Calculated properties

- CoPt3 in Pm-3m, Zn substituting for Co, 1 in 8: PBEsol (remark: doubtful) substitution energy -1.09 eV
- ZnP$_{2}$O$_{4}$H$_{4}$ in Pmma, F$_{O}$ (2-fold site), site fraction 1/16: optPBE-vdW (remark: doubtful: it includes the strain energy of another functional's geometry) substitution energy 2.22 eV